Calculated properties

At the B3LYP-D4/C-PCM with no outer waters level, aqueous [In(C3H3O4)(H2O)5]²⁺ (octahedral, singlet, ligand bound by 1 carboxyl O, protonated at carboxyl O; ligand, in any protonation state: malonate) shows an In-O(carboxy) bond length of 2.136 Å, a distance from In to the nearest coordinated water oxygen of 2.203 Å and a longest In–O(H2O) bond of 2.216 Å.